Task: estimate the r2SCAN+U result for perovskite CrSmO3 (121).
Answer: surface formation energy 1.66 J/m²

Task: estimate the HSE06 with spin-orbit coupling where it matters, over all directions result for monoclinic ZnCa4O5 [#12] (carriers: both).
Answer: CBM effective mass 0.43 mₑ